Compound & System & Method & Remark & Result \\
\hline
clean β-Si$_3$N$_4$(10-10) surface & Hf atom (in Cl2Hf; bonded to 2 Cl, and to 3 N of the surface) of reacted HfCl4 (split into Cl2Hf (on N and Si) and 2 × Cl (on Si)), θ = 0.76 nm⁻² & PBEsol ΔSCF on r2SCAN+rVV10 geometries & its lab check passed, but had no case like this; its calibration, in a metal, may not carry over; other products may be lower; less sure, as electrons probably drifted into a level that the hole pulls down; less sure for a transition metal in a compound & core-level Hf 4f7/2 binding energy (from the vacuum level of the adsorbate-free surface, calibrated to one measured line) 22.50 eV \\
(101) surface of α-cristobalite SiO$_2$ with a single-silanol density of 4.9 nm⁻² & Hf atom (bonded to 4 Cl, and to 2 O of the surface) of intact adsorbed HfCl4, θ = 0.61 nm⁻² & r2SCAN ΔSCF on r2SCAN+rVV10 geometries & its lab check passed, but had no case like this; its calibration, in a metal, may not carry over; less sure for a transition metal in a compound & core-level Hf 4f7/2 binding energy (from the vacuum level of the adsorbate-free surface, calibrated to one measured line) 23.47 eV \\
amorphous HfO2 with 6.7 OH per nm² & surface Hf atom (bonded to 6 O, and to N of the adsorbate; 3.2 Å below the adsorbate-free surface's top heavy atom) beside intact adsorbed trimethyl(pyrrolidino)silane, coverage 0.84 per nm² & HSE06 ΔSCF on r2SCAN+rVV10 geometries & its lab check passed, but had no case like this; one small patch, and a learned potential made the glass; its calibration, in a metal, may not carry over; less sure for a transition metal in a compound & core-level Hf 4f7/2 binding energy (from the vacuum level of the adsorbate-free surface, calibrated to one measured line) 20.81 eV \\
surface-hydroxylated (0001) α-Al$_2$O$_3$ (areal density of bridging OH = 15.3 nm⁻²) & Hf atom (in ClHf; bonded to Cl, and to 3 O of the surface) of the adsorbed product of the step O-H* + (O)2HfCl2* → (O)3HfCl* + HCl (earlier: HfCl4 binds at O-H and loses Cl as HCl, then the grafted group loses Cl as HCl to another O-H), θ = 0.73 nm⁻² & PBEsol ΔSCF on r2SCAN+rVV10 geometries & its lab check passed, but had no case like this; its calibration, in a metal, may not carry over; the product may have lower forms; less sure for a transition metal in a compound & core-level Hf 4f7/2 binding energy (from the vacuum level of the adsorbate-free surface, calibrated to one measured line) 19.86 eV \\
fluorinated wurtzite ZnO(10-10), with 11.9 F per nm² & Hf atom (in Cl3Hf; bonded to 3 Cl, and to 2 F and O of the surface) of reacted HfCl4 (split into Cl3Hf (on F, O and Zn) and Cl (on Zn)), θ = 0.75 nm⁻² & HSE06 ΔSCF on r2SCAN+rVV10 geometries & its lab check passed, but had no case like this; the surface is metastable, as it has a lower form; its calibration, in a metal, may not carry over; other products may be lower; less sure, as electrons probably drifted into a level that the hole pulls down; less sure for a transition metal in a compound & core-level Hf 4f7/2 binding energy (from the vacuum level of the adsorbate-free surface, calibrated to one measured line) 24.32 eV \\
gaseous dichlorobis(cyclopentadienyl)hafnium (HfCp2Cl2) & Hf atom (bonded to 2 Cl and 10 C), free molecule & HSE06 ΔSCF on r2SCAN+rVV10 geometries & its lab check passed, but lacked some of these elements; its calibration, in a metal, may not carry over; less sure for a transition metal in a compound & core-level Hf 4f7/2 binding energy (from the vacuum level, calibrated to one measured line) 22.08 eV \\
(110)-oriented GaAs whose outermost Ga atoms each carry one OH and whose outermost As atoms each carry one H & Hf atom (in C6H18HfN3; bonded to 3 N, and to O of the surface) of the adsorbed product of the step O-H* + Hf(NMe2)4 → O-Hf(NMe2)3* + HNMe2, θ = 0.74 nm⁻² & PBEsol ΔSCF on r2SCAN+rVV10 geometries & its lab check passed, but had no case like this; the surface is metastable, as it has a lower form; its calibration, in a metal, may not carry over; the product may have lower forms; less sure for a transition metal in a compound & core-level Hf 4f7/2 binding energy (from the vacuum level of the adsorbate-free surface, calibrated to one measured line) 19.59 eV \\
H-terminated Si(100)-(2×1) (one H per dimer atom) & Hf atom (in C9H24HfN3; bonded to 3 N, and to Si of the surface) of the adsorbed product of the step Si-H* + Hf(NEtMe)4 → Si-Hf(NEtMe)3* + HNEtMe, θ = 0.85 nm⁻² & HSE06 ΔSCF on r2SCAN+rVV10 geometries & its lab check passed, but had no case like this; its calibration, in a metal, may not carry over; the product may have lower forms; less sure for a transition metal in a compound & core-level Hf 4f7/2 binding energy (from the vacuum level of the adsorbate-free surface, calibrated to one measured line) 19.99 eV \\